- tin molybdenum nitride (SnMoN2) in P2/m: r2SCAN+rVV10 energy of formation -0.32 eV/atom
- MgCoCuZn2As3 in R-3m: r2SCAN+rVV10 energy of formation -0.21 eV/atom
- YAu2InSe5 in P21/m: r2SCAN+rVV10 energy of formation -0.81 eV/atom
- Cr-Fe-Al compound CrFeAl in P3m1: r2SCAN energy of formation -0.03 eV/atom
- ruthenium silicide (Ru6Si) in Cmcm: r2SCAN energy of formation -0.16 eV/atom
- Nb-W-Bi compound Nb6WBi in I4/mmm: r2SCAN energy of formation 0.07 eV/atom
- Na-Mg compound NaMg4 in I-4: r2SCAN energy of formation 0.09 eV/atom
- manganese zirconium sulfide (Mn3ZrS5) in C2/m: r2SCAN+rVV10 energy of formation -1.30 eV/atom
- Cr-Au-Al compound CrAuAl2 in P-3m1: r2SCAN energy of formation -0.36 eV/atom
- WNi3P5 in Pmn21: r2SCAN+rVV10 energy of formation -0.39 eV/atom
- Cs-Pb-Sn compound Cs2PbSn in C2/c: r2SCAN+rVV10 energy of formation -0.41 eV/atom
- SrTaSO7 in C2/m: r2SCAN energy of formation -2.38 eV/atom
- SrLaGaTcO6 in P-43m: HSE06 energy of formation -2.49 eV/atom
- lanthanum chromium niobium oxide (LaCrNbO7) in P-1, spin polarisation off: r2SCAN+rVV10 energy of formation -2.80 eV/atom
- marcasite sodium hyperoxide: r2SCANh energy of formation -0.85 eV/atom; vs lab value: NaO2 (Fm-3m): formation enthalpy -260.2 kJ/mol (298 K)
- ZnNbF6 in P-1: r2SCAN+U energy of formation -3.00 eV/atom
- indium germanide (In3Ge2) in Cmcm: r2SCAN energy of formation 0.08 eV/atom
- niobium selenide (Nb2Se5) in P21/m: r2SCAN+rVV10 energy of formation -0.88 eV/atom
- Be4P2Te in P3m1: r2SCAN+rVV10 energy of formation -0.28 eV/atom
- chromium ruthenium telluride (CrRuTe3) in Pmn21: r2SCAN+rVV10 energy of formation -0.36 eV/atom
- gold indium hafnium oxide (AuInHfO5) in P4212: r2SCAN energy of formation -1.94 eV/atom
- Mn3N in P-4m2: r2SCAN energy of formation -0.04 eV/atom; vs lab value: Mn3N (phase not stated): formation enthalpy -31.2 kcal/mol (298 K)
- Zr-Au-Ga compound ZrAuGa in F-43m: r2SCAN energy of formation -0.65 eV/atom
- cadmium polonide (CdPo) in Pnnm: PBEsol energy of formation -0.16 eV/atom
- Ba4GeC3 in C2/m: r2SCAN energy of formation -0.32 eV/atom
- Ta-Ir-Au compound Ta6IrAu in Pm-3: r2SCAN energy of formation -0.30 eV/atom
- Sc3ZrN in Cm: r2SCAN energy of formation -0.86 eV/atom
- Sr-Cu-In compound SrCuIn5 in Cmcm: r2SCAN energy of formation -0.28 eV/atom
- copper gallium germanide (Cu2GaGe) in P21/m: r2SCAN energy of formation -0.04 eV/atom
- RuSF2 in C2/m: r2SCAN+rVV10 energy of formation -1.28 eV/atom
- Be3SiO4 in C222: r2SCAN energy of formation -2.60 eV/atom
- Ag2MnCO2F6 in P-1: r2SCAN energy of formation -1.88 eV/atom